Simulation summary

According to r²SCAN, the TiSb2(101) surface in I4/mcm (11.0 Å thick film) (remark: doubtful: it includes the strain energy of another functional's geometry) has a surface energy of 1.0 J/m².
At the GGA-PBE level, the AuCuSnBi(11-20) surface in P3m1 (8.9 Å thick film) shows a mean distance to the nearest neighbour of 2.698 Å, a distance between the film's outermost nuclei of 6.846 Å and a shortest distance between two atoms of 2.650 Å.
At the GGA-PBE level, the eta-AuSn4(001) surface in Ccce (13.1 Å thick film) shows a work function of 4.2 eV.
At the HSE06@PBE level, the (100) surface of SnGeO4 in Cmmm (12.9 Å film) shows an ionization energy of 9.3 eV.
According to GGA-PBEsol, MnP-type RuP has a density of states within about 0.2 eV of the Fermi level of 0.523 states/eV per atom.
At the PBE+D3(BJ) level, a neutral Mg vacancy in MgGaAlO4 in Imma (supercell size: 28 atoms) shows a net spin moment of the cell of 2 μB and a largest spin moment on one atom of 0.455 μB.
According to GGA-PBEsol, Cd substituting for As in a sheet of AsI3 (1 in 8) has a work function of 6.2 eV.
At the PET-OMat-S (machine-learned potential) level, a neutral Si vacancy (4-fold site) in Co2NiSi6 in Immm (36-atom simulation cell, with respect to the elemental phases) shows a formation energy of 1.8 eV.
At the GGA-PBE level, a neutral Ta vacancy in Li2TaNbO6 in R3 (supercell size: 40 atoms) shows a largest spin moment on one atom of 0.821 μB.
According to SCAN, the Mg2SnSiN4(100) surface in I-4 (11.8 Å thick film) (remark: doubtful: it includes the strain energy of another functional's geometry) has a surface energy of 3.1 J/m².
At the optB88-vdW level, TaMo2ReS8 in Imm2 shows a formation energy of -1.1 eV per atom.
At the PBEsol+D3(BJ) level, MgCd3Hg2Zn2Te8 in C2 shows a formation energy of -0.2 eV per atom.